Calculated properties

- 3C-silicon carbide, C(i) defect, 3C polytype, charge +1, spin 1/2, about D2 symmetry, nucleus: C with 4 Si at 1.86 to 1.89 Å, 5.76 Å from the atom with the most spin, mean of 4 alike: HSE06 carbon-13 contact hyperfine coupling 3.69 MHz, b(¹³C) (where A∥ = a + 2b) 0.40 MHz, spin-up minus spin-down electron count in the atom's Voronoi cell 0.004 electrons, atomic s spin population ρs (PAW sphere) 0.001 electrons, Np↑ − Np↓ in the atom's PAW sphere 0.002 electrons